When GeTe2 (I-42d) is calculated with HSEsol, the volume is 33.5 Å³ per atom.

We ran DFT (PBE) on Hf3InN (Pm-3m) and found that its volume is 17.9 Å³ per atom.